DFT results

tetragonal Pt-Co compound PtCo₈ (I4/mmm) / PET-OMat-S (machine-learned potential) / shear modulus (Hill average) 93.14 GPa / Young's modulus (Hill average) 236.1 GPa / elastic constant C11 324.2 GPa / elastic constant C12 54.41 GPa / elastic constant C13 132.0 GPa / elastic constant C33 239.0 GPa
VPSe (Immm), +1.5% biaxial strain in the (001) plane / r²SCAN / longest distance from V to its first shell of neighbours 2.797 Å / strain normal to the (001) plane -0.864 %
4Hb-TaS2 (P63/mmc) / HSE06+D3(BJ) / density of states within about 0.4 eV of the Fermi level 0.407 states/eV per atom
monoclinic MgSiAsP (Cc), ordered P1 structure with 67% unlike-atom pairs / r²SCAN / energy relative to the I212121 order -2.718 meV/atom
Ba2ZrGeO6 (P4/mmm), P4/mmm order with 33% unlike pairs / MACE-MPA-0 (machine-learned potential) / volume 14 Å³/atom
NiAlSn (F-43m), on the lattice of NiAlGe / r²SCAN / elastic Debye temperature 408.0 K
tetragonal tantalum molybdenum nitride TaMoN (P4/nmm) / r²SCAN / energy of formation -0.9 eV/atom
rhombohedral manganese chromium tin selenide MnCr₂SnSe₆ (R3), using the MnCr₂GeSe₆ cell parameters / r²SCAN / mean distance to the nearest neighbour 2.514 Å / mean distance from the Sn site to its 6 nearest neighbours 2.671 Å
orthorhombic Zn₂Cd₂SSe₂Te (Amm2) / HSE / energy of formation -0.7 eV/atom
monoclinic C₆H₉AlF₃NO (P2₁/c) / rVV10 / lowest optical phonon at the zone centre (negative if imaginary) 25.13 cm⁻¹
orthorhombic Gd₂B₃C₂ (Cmmm), +1.5% uniaxial deformation along [001], cell otherwise fixed / HSEsol / calculated band gap 0.0 eV
rhombohedral scandium aluminum gallium nitride Sc₃Al₂Ga₂N₇ (R3m) / WC / calculated band gap 1.1 eV